First-principles data

compound; case; method; remark; activation energy relative to the separately adsorbed reactants [eV]
*Ti(NH)F3 + *H → *Ti(NH)F2 + *HF on the mixed N/Ti-terminated TiN(100) surface; -; RPBE//rev-vdW-DF2; "freeing the products takes more than this barrier; only an estimate, as no saddle converged; a reactant or product has no intact minimum"; 1.57
Ru(CH2CHCHCH2)(CO)3 + O → Ru(CH2CHCHCH)(CO)3 + OH reaction with all species adsorbed on Ru(0001); -; RPBE//rev-vdW-DF2; a much lower path may exist; 2.33
CH3CH(CH3)NC(CH3)NC(CH3)CH3 + O → CH3CH(CH3)NC(CH3)NC(CH2)CH3 + OH reaction with all species adsorbed on Cu(111); -; r2SCAN+rVV10//rev-vdW-DF2; the same calculation in rev-vdW-DF2 missed its lab check; 0.22
CH2CH + O → CH2C + OH reaction with all species adsorbed on Pt(111); -; rev-vdW-DF2; this method missed its lab check; 1.37
the reaction NH3* + I* → NH2* + HI* on Rh(111); -; optB88-vdW//rev-vdW-DF2; "the same calculation in rev-vdW-DF2 missed its lab check; only an estimate, as no saddle converged"; 2.61
reaction Ir(Cp)* + H* → Ir* + CpH* on Ir(111); -; optB88-vdW//rev-vdW-DF2; "the same calculation in rev-vdW-DF2 missed its lab check; the saddle is only one stage's, and another may be higher; DFT didn't follow the whole path"; 2.31
Si3H8* + Br* → SiH3SiH2SiH2* + HBr* on Si-terminated C54-TiSi2(111); -; rev-vdW-DF2; this method missed its lab check; 1.13
Al(CH3)3Cl_ads + MoO2Cl_ads → Al(CH3)2Cl_ads + MoO2(CH3)Cl_ads over Mo(321); -; optB88-vdW//rev-vdW-DF2; "the same calculation in rev-vdW-DF2 missed its lab check; close to its periodic image, so may depend on the cell's size; the barrier may be far too high, as the path may not begin at the reactant's lowest pose; only an estimate, as no saddle converged"; 0.17
reaction MoOCl4* + Si* → MoOCl3* + SiCl* on Si-terminated tetragonal MoSi2(112) precovered with 16.9 Si per nm²; slab cell with a surface area of 1.24 nm²; rev-vdW-DF2; "this method missed its lab check on clean surfaces' barriers; the surface itself rearranges; the layer rearranges into a lower form than its reference; the layer has a lower arrangement that the search missed; the barrier may be too high, as the path starts above the reactants' lowest state; the barrier may be too low, as DFT didn't follow the whole path; DFT didn't follow the whole path"; 1.15
surface reaction NH3(ads) + O(ads) → NH2(ads) + OH(ads) on N-terminated ε-TaN(10-11); -; optB88-vdW//rev-vdW-DF2; the same calculation in rev-vdW-DF2 missed its lab check; 0.90
reaction of Al(N(CH3)2)2* with TaI5* to form Al(N(CH3)2)2I* and TaI4* on Al-terminated Al3Ta(110); -; r2SCAN+rVV10//rev-vdW-DF2; the same calculation in rev-vdW-DF2 missed its lab check; 0.15
Al(CH3)2Cl* + Ti(CH3)Cl3* -> Al(CH3)2Cl2* + Ti(CH3)Cl2* on γ-TiAl(110) with Al termination; -; RPBE//rev-vdW-DF2; "the saddle is only one stage's, and another may be higher; DFT didn't follow the whole path"; 0.69